We ran vdW-DF-cx on the (010) facet of orthorhombic GePdPtSi in Pmc2₁, orthorhombic (18.5 Å film) (remark: doubtful: it includes the strain energy of another functional's geometry) and found that its surface energy is 2.09 J/m2.

When the neutral V(Mg) defect in trigonal CdMgO₃Zn in P3̄m1, trigonal (48-atom cell, from the pure elements) is calculated with PBE, the formation energy is 7.41 eV.

When the (112̄0) facet of rhombohedral ordered Sn₀.₅Ge₀.₅ in R3̄m, rhombohedral (8.8 Å film, hydrogen-capped) is calculated with PBEsol, the electron affinity is 4.09 eV.

We ran PBEsol on the (11-20) surface of L11 PtAg in R-3m (5.6 Å film) (remark: doubtful) and found that its density of states within about 0.2 eV of the Fermi level is 0.609 states/eV per atom.